We ran rev-vdW-DF2 on CH3CH(CH3)OH adsorbed on Ru(0001) precovered with 1.3 dmpd per nm² (1.59 nm² cell, dmpd: 2,4-dimethylpentadienyl) (remark: this method missed its lab check on clean surfaces) and found that its adsorption energy ΔE_ads (exothermic negative) is -0.76 eV.